Computed values

With r2SCAN+U, we obtain for rhombohedral NiMn3O8 in R-3m, rhombohedral a cell volume per atom of 10.7 Å³/atom.
Calculations on rhombohedral Mg2SbH in R-3m, rhombohedral with r2SCAN meta-GGA yield a cell volume per atom of 26.1 Å³/atom.